DFT results

Sr2InN [Cmcm] by r2SCAN+rVV10 => total magnetic moment per atom 0.0 μB/atom
Cs3BeI4Br [I4/mcm] by r2SCAN meta-GGA => total magnetic moment per atom 0.0 μB/atom
Mg2PtP [P63/mmc] by DFT (PBEsol) => total magnetic moment per atom 0.0 μB/atom
YPd2Au [P4/mmm] by r2SCAN meta-GGA => total magnetic moment per atom 0.0 μB/atom
Hg3ZnSe2Cl4 [Cmc21] by r2SCAN meta-GGA => total magnetic moment per atom 0.0 μB/atom
La2AlSi3 [Imm2] by r2SCAN+rVV10 => total magnetic moment per atom 0.0 μB/atom
PaPt5Si [P4/mmm] by DFT (PBEsol) => total magnetic moment per atom 0.0 μB/atom
Na2GeAs2 [Ibam] by r2SCAN+rVV10 => total magnetic moment per atom 0.0 μB/atom
VOsP [Pnma] by r2SCAN meta-GGA => total magnetic moment per atom 0.0 μB/atom
CdTi2Si2N5 [R-3m] by r2SCAN+rVV10 => total magnetic moment per atom 0.0 μB/atom
2H-tungsten diselenide [P63/mmc] by r2SCAN+rVV10 => total magnetic moment per atom 0.0 μB/atom
CaLaO(BO3) [R32] by r2SCAN meta-GGA => total magnetic moment per atom 0.0 μB/atom
ordered Mg0.5Cd0.5S [R-3m] by HSE06 hybrid DFT => total magnetic moment per atom 0.0 μB/atom
tellurium trioxide (TeO3) [R-3c] by r2SCAN meta-GGA => total magnetic moment per atom 0.0 μB/atom
YTeBr [P21/m] by r2SCAN+D4 => total magnetic moment per atom 0.0 μB/atom
bismuth monotelluride (BiTe) [Fm-3m] by r2SCAN+rVV10 => total magnetic moment per atom 0.0 μB/atom